First-principles data

## HfInB (P-3m1)
r²SCAN results
theoretical density: 10.33 g/cc
E_hull (compound itself excluded from the hull): 91 meV per atom
cohesive energy of the solid: 5.56 eV per atom
N(EF): 0.47 per eV per atom

## rhombohedral CrMgO4 (R-3c)
r²SCAN results
theoretical density: 2.84 g/cc
E_hull (compound itself excluded from the hull): 28 meV per atom
cohesive energy of the solid: 5.01 eV per atom

## Pa2Ni9P (P-6m2)
r²SCAN results
theoretical density: 10.73 g/cc
E_hull (compound itself excluded from the hull): 63 meV per atom
cohesive energy of the solid: 5.27 eV per atom
N(EF): 0.62 per eV per atom

## YGeTe3 (P21/c)
r²SCAN results
theoretical density: 5.68 g/cc
E_hull (compound itself excluded from the hull): 67 meV per atom
cohesive energy of the solid: 3.79 eV per atom

## CuAu-type BiNa
r²SCAN results
theoretical density: 6.82 g/cc
E_hull (compound itself excluded from the hull): -46 meV per atom
cohesive energy of the solid: 2.07 eV per atom
N(EF): 0.33 per eV per atom
lab value: density 6.65 g/cm³ (X-ray)

## orthorhombic Al3Fe3Si2 (Pnna)
r²SCAN results
theoretical density: 5.08 g/cc
E_hull (compound itself excluded from the hull): 110 meV per atom
cohesive energy of the solid: 4.43 eV per atom
N(EF): 0.02 per eV per atom

## r-BN
r²SCAN results
theoretical density: 2.22 g/cc
E_hull (compound itself excluded from the hull): -1220 meV per atom
cohesive energy of the solid: 6.87 eV per atom
lab value: density 2.25 g/cm³ (rhombohedral); BN (phase not stated): cohesive energy 6.68 eV per atom (tetrahedrally bonded form)

## tetragonal Ta2Se (P4/nmm)
rev-vdW-DF2 results
theoretical density: 12.92 g/cc
E_hull (compound itself excluded from the hull): -10 meV per atom
N(EF): 0.65 per eV per atom

## triclinic OsSi2P4 (P1)
r²SCAN results
theoretical density: 5.42 g/cc
E_hull (compound itself excluded from the hull): 101 meV per atom
cohesive energy of the solid: 4.74 eV per atom

## hexagonal ZnSrSi (P63/mmc)
r²SCAN results
theoretical density: 4.21 g/cc
E_hull (compound itself excluded from the hull): -58 meV per atom
cohesive energy of the solid: 3.16 eV per atom
N(EF): 0.17 per eV per atom
lab value: density 4.13 g/cm³ (Ni2In type, direct density measurement)

## monoclinic LaSiTe3 (P21/c)
r2SCAN+rVV10 results
theoretical density: 5.69 g/cc
E_hull (compound itself excluded from the hull): 1 meV per atom
cohesive energy of the solid: 4.33 eV per atom

## trigonal AlGaTc (P3212)
r2SCAN+rVV10 results
theoretical density: 7.61 g/cc
cohesive energy of the solid: 4.85 eV per atom
N(EF): 0.626 per eV per atom

## Li31MnO8SeCl15 (P4mm)
r²SCAN results
theoretical density: 2.22 g/cc
E_hull (compound itself excluded from the hull): 40 meV per atom
cohesive energy of the solid: 3.69 eV per atom

## monoclinic Mg26AgSe26At (Cm)
HSEsol results
theoretical density: 3.52 g/cc
E_hull (compound itself excluded from the hull): 53 meV per atom

## orthorhombic PbCsBr3 (Pnma)
r2SCAN+rVV10 results
theoretical density: 4.92 g/cc
E_hull (compound itself excluded from the hull): 14 meV per atom
cohesive energy of the solid: 3.14 eV per atom
lab value: density 4.86 g/cm³ (orthorhombic)

## tetragonal Hg3Cs6F2 (P4/mbm)
r2SCAN+rVV10 results
theoretical density: 5.40 g/cc
E_hull (compound itself excluded from the hull): 144 meV per atom
cohesive energy of the solid: 1.84 eV per atom
N(EF): 0.56 per eV per atom